At the r2SCAN with a full core hole level, an O atom (neighbours Ga at 1.77 Å (which has 4 O), Ga at 1.79 Å (4 O); 2.46 Å from the defect) at an O vacancy (charge 0; the missing O was bonded to 1 In, 2 Ga and 1 Zn; nearest metals Ga at 1.6 Å, In at 2.1 Å, Ga at 2.2 Å, Zn at 2.5 Å and Ga at 2.9 Å) in amorphous InGaZnO4 of low density (4.75 g/cm³) (remark: such values missed their lab check; a learned potential made the glass) shows a defect-induced shift of the same atom's O K-edge onset of -1.14 eV and an O K-edge XAS centroid shift vs. the same atom in the defect-free structure of -0.25 eV.